Ca2Pd4Ga3Sb (P-4m2), neutral calcium antisite on the palladium site (CaPd) (site 1 of 3), 30-atom cell by HSE06 -> D(E) averaged from about 0.4 eV below to about 0.4 eV above EF 0.349 states/eV per atom